Simulation summary

At the optPBE-vdW level, CaNiGa6 [P4/mmm] shows a volume per atom of 18.6 Å³/atom.